| Formula | Space group | System | Functional | Remark | Result |
|---|---|---|---|---|---|
| NbRu3Si2 | P4/mmm | substitutional molybdenum impurity at the niobium site, site fraction 1/4 | r2SCAN | - | cell length a 2.898 Å; c lattice constant 9.536 Å; average nearest-neighbor distance at the 14-coordinate dopant site 2.885 Å; ΔV/V (per-atom volumes) -0.702 % |
| RhNi3Si2 | Pmc21 | - | r2SCAN | - | cell length a 3.594 Å; cell parameter along the b axis 6.894 Å; c lattice constant 5.556 Å; mass density 8.086 g/cm3; average nearest-neighbor distance 2.280 Å; minimum distance between any two atoms 2.188 Å |
| MgY3N | - | (10-10) film, about 8 Å thick ({211} on the underlying cubic axes) | PBEsol | - | cell length a 6.814 Å; cell parameter along the b axis 16.70 Å; average nearest-neighbor distance 2.408 Å; thickness t measured between outermost atomic centres 7.654 Å |
| CdGe2O5 | P-1 | substitutional copper impurity at the cadmium site, site fraction 1/4 | r2SCAN | - | cell length a 5.270 Å; cell parameter along the b axis 5.513 Å; c lattice constant 6.946 Å; average nearest-neighbor distance at the 8-coordinate dopant site 2.415 Å; ΔV/V (per-atom volumes) -1.997 % |
| RaMnSbF | P4/nmm | - | PBEsol | not the ground state | cell length a 4.498 Å; c lattice constant 9.678 Å; mass density 7.153 g/cm3; average nearest-neighbor distance 2.688 Å; minimum distance between any two atoms 2.666 Å |
| Ca2MgAg3Al4 | C222 | substitutional lead impurity at the aluminum site (site 1 of 3), site fraction 1/12 | PBEsol | - | cell length a 5.931 Å; cell parameter along the b axis 5.922 Å; c lattice constant 12.03 Å; average nearest-neighbor distance at the 8-coordinate dopant site 2.912 Å; ΔV/V (per-atom volumes) 2.097 % |
| SnGe4Si | Pm | - | r2SCAN | - | cell length a 7.094 Å; cell parameter along the b axis 4.085 Å; c lattice constant 10.02 Å |
| NbCoGe | F-43m | W substituting for Nb, 1 in 8 | r2SCAN | - | cell length a 5.661 Å; average nearest-neighbor distance at the 4-coordinate dopant site 2.406 Å; ΔV/V (per-atom volumes) -0.506 % |
| Cd9SnSe8 | R3m | long dopant–dopant distance | r2SCAN | - | cell length a 12.95 Å; c lattice constant 21.97 Å; minimum distance between the two tin atoms 7.458 Å |
| Ga8TeSe5S2 | P3m1 | - | r2SCAN+D3(BJ) | - | cell length a 3.754 Å; c lattice constant 32.13 Å |
| Ni5Cu3In4 | P3m1 | substitutional palladium impurity at the copper site (next to 5 In and 9 Ni), site fraction 1/9 | r2SCAN | - | cell length a 4.270 Å; c lattice constant 10.62 Å; average nearest-neighbor distance at the 14-coordinate dopant site 2.824 Å; ΔV/V (per-atom volumes) 0.755 % |
| Mn2CoO6 | P-31m | - | r2SCAN+D3(BJ) | - | cell length a 4.900 Å; mass density 4.707 g/cm3; average nearest-neighbor distance 1.880 Å; average layer-to-layer distance 4.492 Å |